Within HISS, an O vacancy near the interface of amorphous La2O3 on amorphous SiO2 (1.8 Å into the amorphous La2O3 from interface 1, at a site bonded to 4 La) (remark: one site in one model; a metastable level in HSE06; the glass itself may hold the carrier; a nearby site is lower; a lower state of another sort isn't counted; the same calculation in HSE06 missed its lab check) is found to have a +1/0 CTL referenced to the VBM of amorphous La2O3 of 4.72 eV.